tetragonal Ni2Fe3Mn2 (space group #107)
functional: GGA-PBEsol
remark: doubtful
theoretical bandgap energy: 0.00 eV